Computed values

Within DFT (r2SCAN), tricalcium aluminate (R-3) is found to have a formation energy per atom of -3.22 eV/atom. Experimentally, Ca3Al2O6 (Pa-3) has a formation enthalpy of -3587.8 kJ/mol (298.15 K).
titanium aluminum carbide 312 MAX phase was studied in DFT (r2SCAN), where its twice the first moment of the Eliashberg function α²F(ω) in r2SCAN equals 425 meV² and its logarithmic moment ω_log of the Eliashberg spectral function at the r2SCAN level equals 37.2 meV.
Be2 Cu1 Ga1 Te4 (I-42m) was studied in r²SCAN+rVV10, where its bulk modulus B_0 equals 60 GPa.
The (102) surface plane of Hf2 Zn1 (I4/mmm) was studied in r²SCAN+rVV10, where its work function equals 4.21 eV.
Li11ZrSb5 (Cm) was studied in DFT (r2SCAN), where its electronic contribution to the dielectric constant equals 9.38, its frequency of the lowest-lying optic mode at the zone centre equals 57 cm^-1, its highest optical phonon frequency for q → 0 including the nonanalytic term equals 413 cm^-1 and its average frequency ω_avg of the polar lattice vibrations equals 133 cm^-1.
Within hybrid DFT (HSE06), Al1 O6 Ta2 (Cmmm) (non-spin-polarized) is found to have a theoretical band-gap energy of 1.27 eV.
Within r²SCAN+rVV10, Mg1 Na2 S4 Sn1 (P2/m) is found to have a theoretical band-gap energy of 1.07 eV.
Rb1 Te2 Y1 (P6₃/mmc) was studied in r²SCAN+rVV10, where its magnetic moment per atom equals 0.00 μB/atom.